When monoclinic NaYb(BH4)4 (C2/c) is calculated with DFT-r2SCAN, the modulus of rigidity is 3.9 GPa, the Young modulus is 10.1 GPa, the Poisson's coefficient ν is 0.28, the crystal density is 1.91 g/cm3, the bulk modulus of elasticity is 7.0 GPa and the universal anisotropy index A^U is 1.7.
We ran DFT-r2SCAN on MgGa2 (P6/mmm) and found that its modulus of rigidity is 13.6 GPa, its Young modulus is 37.8 GPa, its Poisson's coefficient ν is 0.39, its crystal density is 5.02 g/cm3, its bulk modulus of elasticity is 58.9 GPa and its universal anisotropy index A^U is 0.55.